{"compound": "clean W(100)", "system": "one impact of a neutral 15 eV He atom, incident along the normal, on a line that passes 1.45 Å from W at the top and 1.35 Å from W 1.5 Å below the top, slab at 0 K", "method": "r2SCAN molecular dynamics", "remark": "one trajectory, not a mean", "deepest penetration of the helium projectile beneath the uppermost slab atom (negative if it stays above that atom) [Å]": 6.83, "smallest projectile–W internuclear distance during the collision [Å]": 1.22, "maximum W recoil energy in the slab [eV]": 1.07}